Calculated properties

Y2Se3 in No. 15 by AM05 -> calculated energy gap 1.29 eV
Cu2MnSnTeSe3 in Cm by HSE06 -> net spin moment 0.62 μB per atom
AlAu2 in No. 36 by r2SCAN -> V/N 17.2 Å³/atom
Au6Rb2Se3S in No. 8 by r2SCAN -> transverse sound velocity v_t of the polycrystalline aggregate 0.844 km s⁻¹, Debye temperature from elastic wave velocities 91.44 K
TiSTe in No. 12 by r2SCAN -> electronic DOS in a window of about ±0.2 eV centered on the Fermi energy 0.271 states/eV per atom
ZnMgSeTe in No. 9 by r2SCAN -> softest optical mode frequency at q = 0 (negative if unstable) 65.09 1/cm, mean clamped-ion dielectric constant 5.769, static refractive index n(0) averaged over directions 2.402
GaSc2N3 in No. 15 by PBEsol (remark: without LO-TO splitting) -> highest-frequency Γ mode without LO–TO splitting 647 1/cm
MgNaAsO4 in No. 82, external pressure of 5 GPa by HISS -> calculated energy gap 7.19 eV
Ti2Ta3CN4 in No. 187, lattice parameters set to Ta3V2CN4 values by WC -> net spin moment 0.00 μB per atom
Al4NP2Bi in No. 25, lattice parameters set to Ga4NP2Bi values by N12 -> electronic DOS in a window of about ±0.2 eV centered on the Fermi energy 0.323 states/eV per atom
SnZn4Te5 in No. 139 by r2SCAN -> softest optical mode frequency at q = 0 (negative if unstable) -53.66 1/cm
AlGaNSb in No. 160 by r2SCAN -> density ρ 5.179 g cm⁻³, average nearest-neighbour interatomic distance 2.125 Å, a 3.125 Å, lattice parameter c 52.86 Å, avg. NN distance at the Sb site (4 neighbors) 3.029 Å